Relaxed structures from a DFT study of interstitial C near the interface of SiO2 on the polar faces of 4H-SiC (model 3)

They can include metastable forms and reference structures, such as a clean host or a free molecule. Learned potentials proposed many of the starting structures, and made any amorphous part.

A periodic cell (C183H16O124Si238, charge -1, net moment 1 μB), relaxed in HSE06:
561
Lattice="10.6704 11.089 0 -11.524 11.089 0 -0.2774 0.1456 26.3739" pbc="T T T"
C 4.13 4.507 0.61
C 3.283 7.5 0.623
C 3.682 15.585 0.641
C 2.85 18.565 0.6
C 1.959 2.187 0.747
C -0.967 3.02 0.732
C 1.161 5.228 0.749
C -5.588 9.637 0.692
C 5.509 9.667 0.695
C -3.495 11.876 0.684
C 7.609 11.893 0.67
C -6.494 12.616 0.705
C 4.595 12.622 0.722
C -1.395 14.104 0.744
C -4.382 14.859 0.681
C 6.69 14.853 0.702
C 0.038 0.058 0.752
C -1.802 5.971 0.788
C -4.79 6.706 0.782
C 6.318 6.723 0.77
C 0.336 8.177 0.797
C -2.583 8.98 0.814
C 8.514 8.98 0.825
C -8.684 10.412 0.835
C 2.403 10.421 0.835
C -0.394 11.149 0.754
C 1.527 13.278 0.766
C 0.724 16.312 0.765
C -2.226 17.061 0.805
C -0.092 19.263 0.802
Si -7.807 13.847 1.234
Si -1.324 1.272 1.28
Si 0.729 3.504 1.338
Si -2.255 4.246 1.322
Si 2.872 5.749 1.274
Si -6.088 7.937 1.319
Si 5.02 7.956 1.314
Si -6.909 10.884 1.285
Si 4.18 10.894 1.297
Si -1.756 12.356 1.285
Si -4.786 13.12 1.314
Si 6.305 13.118 1.326
Si 3.281 13.842 1.264
Si -2.673 15.336 1.332
Si -5.669 16.079 1.306
Si 5.411 16.072 1.329
Si 2.433 16.83 1.291
Si -0.104 6.46 1.368
Si -3.071 7.205 1.351
Si 2.028 8.669 1.387
Si -0.868 9.449 1.41
Si -3.921 10.18 1.374
Si 7.181 10.194 1.367
Si 0.297 14.59 1.356
Si -0.532 17.548 1.382
Si -3.491 18.299 1.363
Si 1.605 19.748 1.378
Si -1.293 20.539 1.415
Si -9.896 11.637 1.623
Si 1.192 11.638 1.629
C 0.749 3.5 3.227
C -2.244 4.238 3.215
C 2.888 5.733 3.18
C -0.098 6.46 3.249
C -3.081 7.216 3.233
C -6.09 7.939 3.21
C 5.016 7.948 3.205
C -3.93 10.161 3.243
C 7.171 10.167 3.239
C -6.927 10.887 3.198
C 4.166 10.891 3.207
C -1.795 12.366 3.206
C 9.305 12.367 3.2
C -4.795 13.112 3.201
C 6.3 13.11 3.21
C -7.799 13.852 3.161
C 3.293 13.85 3.184
C 0.32 14.589 3.244
C -2.667 15.327 3.223
C -5.66 16.072 3.194
C 5.428 16.069 3.212
C 2.456 16.821 3.196
C -3.504 18.307 3.242
C 2.04 8.671 3.267
C -0.92 9.428 3.284
C -0.523 17.55 3.263
C 1.615 19.755 3.264
C -1.344 20.517 3.289
C -9.907 11.633 3.411
C 1.186 11.634 3.418
Si 2.461 4.002 3.824
Si -3.522 5.475 3.84
Si 4.589 6.219 3.829
Si -5.222 11.387 3.847
Si -3.084 13.599 3.841
Si 8.013 13.598 3.838
Si -6.085 14.347 3.816
Si 5.008 14.343 3.832
Si 2.03 15.091 3.844
Si -3.944 16.566 3.842
Si 4.154 17.305 3.846
Si 0.313 1.794 3.904
Si -0.532 4.736 3.855
Si 1.611 6.946 3.867
Si -1.371 7.697 3.877
Si -4.374 8.431 3.852
Si 6.729 8.437 3.852
Si -7.354 9.17 3.866
Si 3.744 9.171 3.864
Si 0.766 9.888 3.948
Si -2.218 10.653 3.875
Si 8.883 10.655 3.875
Si 5.875 11.386 3.851
Si -8.177 12.138 3.882
Si 2.915 12.137 3.896
Si -0.117 12.883 3.914
Si -0.958 15.827 3.871
Si 1.184 18.036 3.882
Si -1.795 18.788 3.887
Si 0.344 20.976 3.948
C 2.466 3.997 5.721
C -0.524 4.737 5.745
C -3.519 5.473 5.732
C 4.593 6.217 5.72
C -4.376 8.427 5.742
C 6.729 8.429 5.74
C -5.222 11.382 5.738
C 5.877 11.38 5.74
C -3.084 13.6 5.736
C 8.012 13.598 5.733
C -6.078 14.344 5.713
C 5.016 14.341 5.727
C 2.037 15.089 5.743
C -3.94 16.564 5.733
C 4.16 17.304 5.737
C 0.323 1.785 5.78
C 1.614 6.95 5.753
C -1.377 7.695 5.763
C -7.356 9.172 5.758
C 3.743 9.173 5.753
C 0.761 9.901 5.816
C -2.228 10.647 5.763
C 8.873 10.647 5.764
C -8.191 12.131 5.766
C 2.903 12.132 5.777
C -0.106 12.877 5.79
C -0.947 15.828 5.761
C 1.188 18.041 5.771
C -1.798 18.785 5.774
C 0.338 20.989 5.819
Si -4.797 13.109 6.347
Si -5.652 16.072 6.341
Si 0.761 3.511 6.375
Si -2.231 4.24 6.351
Si 2.892 5.718 6.36
Si -0.094 6.463 6.375
Si -3.088 7.198 6.362
Si -6.082 7.935 6.374
Si 5.022 7.936 6.363
Si 2.044 8.668 6.401
Si -0.953 9.415 6.409
Si -3.94 10.147 6.37
Si 7.162 10.148 6.372
Si -6.923 10.892 6.382
Si 4.175 10.892 6.383
Si -9.909 11.641 6.403
Si 1.184 11.641 6.407
Si -1.809 12.371 6.387
Si 9.291 12.372 6.382
Si 6.3 13.107 6.351
Si -7.779 13.859 6.36
Si 3.315 13.859 6.378
Si 0.334 14.601 6.395
Si -2.656 15.33 6.359
Si 5.441 16.07 6.352
Si 2.462 16.809 6.384
Si -0.518 17.553 6.396
Si -3.51 18.289 6.367
Si 1.617 19.758 6.416
Si -1.376 20.504 6.415
C -2.223 4.241 8.227
C 2.891 5.717 8.239
C -3.084 7.198 8.239
C 5.022 7.932 8.242
C -4.796 13.102 8.226
C 6.299 13.102 8.23
C -7.784 13.853 8.235
C -2.644 15.332 8.238
C -5.65 16.07 8.219
C 5.437 16.069 8.233
C -3.501 18.289 8.246
C 0.766 3.507 8.257
C -0.089 6.47 8.256
C -6.086 7.93 8.259
C 2.041 8.672 8.28
C -0.952 9.418 8.293
C -3.938 10.137 8.253
C 7.164 10.138 8.256
C -6.931 10.886 8.261
C 4.169 10.889 8.258
C -9.914 11.64 8.294
C 1.18 11.64 8.294
C -1.802 12.364 8.259
C 9.296 12.365 8.254
C 3.308 13.856 8.256
C 0.34 14.596 8.281
C 2.458 16.81 8.271
C -0.51 17.561 8.283
C 1.612 19.763 8.302
C -1.372 20.507 8.303
Si -3.938 3.748 8.83
Si -4.361 14.837 8.828
Si -0.102 0.056 8.933
Si 2.047 2.28 8.909
Si -0.945 2.999 8.866
Si 4.164 4.481 8.861
Si 1.185 5.234 8.885
Si -1.797 5.973 8.862
Si -4.788 6.707 8.863
Si 6.316 6.708 8.855
Si 3.318 7.433 8.892
Si 0.332 8.191 8.924
Si -2.652 8.909 8.912
Si -5.649 9.653 8.884
Si 5.45 9.655 8.879
Si -8.636 10.401 8.921
Si 2.462 10.401 8.906
Si -0.529 11.141 8.934
Si -3.508 11.865 8.863
Si 7.59 11.868 8.863
Si -6.513 12.619 8.863
Si 4.581 12.62 8.873
Si 1.617 13.361 8.931
Si -1.372 14.085 8.88
Si 3.728 15.572 8.891
Si 0.757 16.322 8.921
Si -2.218 17.064 8.881
Si 2.882 18.525 8.927
Si -3.074 20.001 8.92
Si -0.092 19.283 8.951
C -0.943 2.988 10.741
C -3.934 3.749 10.689
C -1.783 5.974 10.735
C -4.782 6.708 10.735
C -3.509 11.85 10.734
C 7.587 11.857 10.732
C -6.518 12.614 10.741
C -4.353 14.836 10.688
C -7.361 15.564 10.737
C -5.196 17.8 10.727
C -0.108 0.065 10.842
C 1.182 5.237 10.767
C 3.315 7.424 10.777
C 0.338 8.202 10.825
C -2.643 8.894 10.815
C -5.652 9.643 10.766
C 5.448 9.649 10.759
C -8.64 10.409 10.816
C 2.461 10.404 10.789
C -0.534 11.145 10.843
C 4.57 12.618 10.752
C -9.471 13.377 10.812
C 1.62 13.361 10.841
C -1.37 14.072 10.756
C 3.716 15.572 10.779
C 0.751 16.321 10.818
C -2.199 17.067 10.761
C 2.871 18.521 10.833
C -3.062 19.991 10.829
C -0.086 19.297 10.869
Si -2.214 4.242 11.295
Si -5.224 4.979 11.297
Si -4.793 13.103 11.274
Si 6.298 13.106 11.276
Si -2.638 15.329 11.304
Si -5.643 16.07 11.285
Si 0.746 3.522 11.391
Si 2.89 5.691 11.407
Si -0.088 6.469 11.417
Si -3.074 7.148 11.418
Si -6.072 7.912 11.387
Si 5.027 7.913 11.366
Si 2.062 8.684 11.435
Si -3.936 10.129 11.381
Si 7.159 10.137 11.38
Si -6.919 10.888 11.39
Si 4.169 10.886 11.389
Si -9.916 11.658 11.443
Si -1.846 12.373 11.439
Si 9.249 12.385 11.433
Si -7.748 13.863 11.443
Si 0.315 14.591 11.423
Si -3.496 18.243 11.427
Si -9.046 8.701 11.499
Si -0.946 9.421 11.496
Si 1.186 11.624 11.464
Si 3.336 13.861 11.474
Si 2.447 16.789 11.476
Si -0.509 17.563 11.465
Si -1.372 20.528 11.517
C -2.188 4.25 13.112
C -5.243 4.984 13.109
C -4.796 13.081 13.081
C 6.291 13.082 13.081
C -2.612 15.341 13.122
C -5.661 16.079 13.097
C 5.035 7.88 13.232
C 7.146 10.112 13.249
C 0.72 3.539 13.263
C 2.889 5.659 13.306
C -0.069 6.479 13.306
C -3.072 7.094 13.335
C -6.068 7.877 13.259
C 2.103 8.692 13.312
C -3.95 10.102 13.253
C -6.898 10.884 13.274
C 4.185 10.879 13.272
C -9.918 11.703 13.329
C 0.284 14.593 13.303
C -3.491 18.195 13.346
C -9.015 8.737 13.437
C -0.952 9.435 13.429
C 1.188 11.635 13.363
C -1.898 12.385 13.375
C 9.197 12.402 13.368
C -7.709 13.867 13.404
C 3.367 13.87 13.443
C 2.438 16.773 13.429
C -0.484 17.577 13.382
C -1.367 20.557 13.477
Si -2.815 2.66 13.847
Si 4.619 6.141 13.826
Si -4.349 8.341 13.825
Si 6.74 8.35 13.819
Si -5.186 11.419 13.768
Si 5.893 11.417 13.757
Si 0.246 1.843 13.864
Si -0.582 4.776 13.871
Si -3.558 5.259 13.856
Si 1.668 6.965 13.897
Si 3.844 9.142 13.933
Si -8.154 12.124 13.908
Si 2.935 12.108 13.943
Si -0.162 12.858 13.874
Si -3.236 13.744 13.854
Si -5.868 14.395 13.859
Si 5.222 14.386 13.876
Si -1.009 15.846 13.884
Si -3.988 16.354 13.86
Si 4.207 17.222 13.858
Si 2.425 3.941 13.961
Si -1.376 7.667 13.968
Si -7.233 9.163 13.963
Si -2.305 10.642 13.989
Si 8.777 10.671 13.996
Si 1.966 15.012 14.034
Si 1.225 18.096 14.037
Si -1.81 18.775 14.005
Si 0.821 9.889 14.07
Si -10.293 10.02 14.072
C -3.934 3.732 15.083
C -4.366 14.825 15.083
O 4.795 5.948 15.434
H -1.389 7.642 15.445
O -4.378 8.227 15.449
O 6.719 8.254 15.439
O -5.047 11.637 15.383
O 6.015 11.641 15.368
O 0.105 2.04 15.473
O -0.911 4.858 15.495
O 1.863 7.082 15.456
O -8.092 11.941 15.531
O -0.244 12.919 15.492
O -1.335 15.927 15.509
O 4.415 17 15.47
H -1.833 18.745 15.486
O 2.177 3.688 15.589
O -6.851 9.13 15.591
O 4.238 9.13 15.562
O -2.625 10.655 15.624
O 8.454 10.698 15.629
O 3.034 12.033 15.569
O -10.116 10.316 15.715
O 1.626 14.787 15.666
O 1.346 18.308 15.673
C 1.188 9.94 15.947
H -3.921 3.729 16.168
H -4.38 14.825 16.168
Si -3.967 11.078 16.448
Si 7.092 11.099 16.438
Si 1.107 2.819 16.487
Si -5.527 8.716 16.476
Si 5.557 8.725 16.463
Si 0.636 13.777 16.539
Si -9.156 11.337 16.589
Si 2.112 11.364 16.732
O 1.13 8.934 16.823
Si 4.498 6.125 17.018
Si -0.513 5.125 17.056
Si 1.693 7.292 17.124
Si -1.024 15.987 17.092
Si 4.275 17.109 17.067
Si 1.425 17.865 17.229
O 0.332 6.43 17.252
O -4.782 9.921 17.261
O 6.302 9.933 17.251
O -9.796 12.659 17.299
O 2.97 6.215 17.356
O 1.404 12.683 17.418
O 0.291 3.775 17.492
O -5.863 7.5 17.486
O 5.23 7.519 17.47
O -3.6 12.246 17.483
O 7.417 12.291 17.456
O -0.423 14.543 17.494
O 0.14 16.992 17.48
O 2.738 16.986 17.493
O -8.458 10.596 17.83
O 5.04 15.906 17.806
O -6.347 15.95 17.762
O 2.93 10.746 17.976
O -2.213 16.586 18.021
O -1.712 5.472 18.11
O 1.378 18.947 18.432
O 1.864 7.693 18.774
O -4.646 14.282 18.812
Si -3.998 12.81 18.922
Si 7.137 12.719 18.965
O 6.587 14.236 19.052
Si -5.947 15.203 19.119
Si 5.28 15.173 19.227
Si -8.583 10.562 19.441
Si -1.93 17.359 19.445
O -1.037 18.729 19.441
Si -1.473 6.322 19.498
Si 2.597 10.571 19.544
O -0.642 7.723 19.578
O -7.144 14.253 19.647
O 6.075 11.739 19.712
O -5.046 11.829 19.686
O 8.554 12.592 19.739
O 4.03 14.257 19.695
Si 0.458 19.305 19.73
O -9.989 9.827 19.849
O -2.633 12.859 19.797
Si 0.878 8.27 19.869
O -7.315 9.659 19.917
O 1.148 9.895 19.873
O -2.967 6.711 19.969
O -3.379 17.77 20.006
O 3.818 9.63 20.052
O -8.556 12.043 20.112
O -5.576 16.296 20.248
O -5.133 5.233 20.33
O 2.615 12.038 20.255
O -1.144 16.259 20.357
O -0.723 5.267 20.495
O -5.273 7.89 20.479
O 5.85 7.842 20.609
Si -4.357 6.585 20.752
Si -7.757 13.286 20.79
Si -4.786 17.596 20.776
Si 3.442 13.281 20.859
Si -6.355 8.965 21.018
Si 4.761 8.92 21.138
O 0.916 18.717 21.183
Si -5.299 11.728 21.293
Si 5.863 11.67 21.329
Si 8.663 12.68 21.34
O 1.235 7.804 21.403
Si -2.549 12.859 21.403
O -1.566 3.066 21.732
O -5.537 10.185 21.721
O -6.572 12.633 21.684
O 4.655 12.654 21.735
O 5.599 10.149 21.817
O -8.653 14.185 21.783
Si -1.179 15.615 21.834
Si -0.775 4.45 21.876
O 2.547 14.166 21.862
O -2.159 14.337 21.893
O -7.309 8.163 22.039
O 9.701 11.624 21.975
O -1.472 11.816 21.998
O 7.214 12.287 21.973
O -3.991 12.383 21.988
O 2.699 5.764 22.134
O 2.359 16.804 22.117
O 3.79 8.136 22.154
O -4.016 6.443 22.332
O -4.431 17.317 22.34
Si 2.034 18.38 22.306
Si 2.404 7.342 22.397
O 0.263 15.234 22.421
O 0.658 4.175 22.545
Si 2.26 4.303 22.661
Si 1.854 15.368 22.662
O -1.841 16.724 22.79
O -1.628 5.302 22.924
O -2.366 9.703 23.28
O -2.703 20.624 23.285
Si -2.942 6.017 23.445
Si 9.511 10.993 23.44
Si -1.621 11.131 23.446
Si -3.281 17.016 23.419
O 1.613 18.674 23.881
O 1.991 7.626 23.976
O -11.221 11.041 24.124
O -0.149 11.107 24.112
O 2.735 4.227 24.226
O -2.364 7.311 24.205
O 2.203 15.324 24.259
Si -3.001 8.751 24.419
O 8.566 11.826 24.44
O -3.025 18.293 24.35
Si -3.479 19.807 24.443
O 6.44 8.741 24.517
O -2.519 11.986 24.478
O -3.655 15.854 24.454
O -3.62 5.131 24.588
O -4.601 8.579 24.567
O -6.205 15.328 24.609
O -7.098 9.061 24.701
O 3.944 9.164 24.736
O -5.11 11.044 24.677
O 5.888 11.22 24.715
O -4.534 13.464 24.704
O 6.882 13.618 24.671
O 4.753 15.042 24.679
O 4.09 6.457 24.793
O 3.676 17.448 24.786
Si 3.936 4.872 25.119
Si -7.902 7.692 25.066
Si 3.176 7.772 25.106
Si 3.456 15.873 25.148
Si -5.683 9.629 25.217
Si 5.364 9.756 25.213
Si -3.957 12.069 25.21
Si 7.17 12.127 25.188
Si -4.758 14.955 25.2
Si 6.271 14.981 25.231
Si -10.699 11.487 25.573
Si 0.385 11.508 25.573
O 1.367 1.968 25.723
O 0.937 13.072 25.739
O -2.522 9.411 25.807
O 8.576 9.366 25.814
O -9.351 10.556 25.802
O 1.728 10.569 25.803
H -1.212 3.187 26.009
H 0.833 5.367 26.025
H 6.06 6.878 26.049
H -6.759 12.743 25.981
H 4.318 12.755 25.999
H -1.634 14.277 26.021
H 0.399 16.449 26.041
H -2.049 6.138 26.072
H -5.05 6.841 26.062
H 0.065 8.336 26.075
H -2.475 17.225 26.09
H -0.371 19.418 26.08
